{"formula": "tetragonal AlCu3Ni", "sg": "I4mm, #107", "case": "at 5 GPa", "xc": "SevenNet-0 (machine-learned potential)", "cell volume per atom [Å^3/atom]": 11.8}
{"formula": "monoclinic SnCd2GeP2Sb2", "sg": "C2, #5", "xc": "vdW-DF-C09", "cell volume per atom [Å^3/atom]": 28.5}
{"formula": "cubic NiUSr2O6", "sg": "Fm-3m, #225", "xc": "HSE06", "cell volume per atom [Å^3/atom]": 13.7}
{"formula": "CdHgSSe", "sg": "Ima2", "case": "+2% biaxial strain in the (001) plane", "xc": "PET-OMAD-S (machine-learned potential)", "cell volume per atom [Å^3/atom]": 26.9}
{"formula": "cubic Cr3Ge", "sg": "Pm-3n, #223", "case": "-3% biaxial strain in the (111) plane", "xc": "PBEsol", "cell volume per atom [Å^3/atom]": 11.2}
{"formula": "trigonal Ti2VSi3C6", "sg": "P3m1, #156", "xc": "PET-OMat-S (machine-learned potential)", "cell volume per atom [Å^3/atom]": 11.6}
{"formula": "CsRbV2N4", "sg": "F-43m", "xc": "PET-OMat-S (machine-learned potential)", "cell volume per atom [Å^3/atom]": 18.3}
{"formula": "monoclinic Ni10Mn", "sg": "C2/m, #12", "case": "+2.4% uniaxial strain along [010]", "xc": "MEAM (force field)", "cell volume per atom [Å^3/atom]": 11.1}
{"formula": "PtAu2Fe4", "sg": "Cmmm", "xc": "MACE-MPA-0 (machine-learned potential)", "cell volume per atom [Å^3/atom]": 14.7}
{"formula": "Li2SrO2", "sg": "P-3m1", "xc": "PBEsol", "cell volume per atom [Å^3/atom]": 11.9}
{"formula": "cubic Ni6BBi2", "sg": "Fm-3m, #225", "case": "+0.5% uniaxial strain along [110]", "xc": "PBEsol", "cell volume per atom [Å^3/atom]": 12.8}
{"formula": "ScBiS3", "sg": "P-1", "case": "P-1 order with 58% unlike pairs", "xc": "PET-OMat-S (machine-learned potential)", "cell volume per atom [Å^3/atom]": 25.5}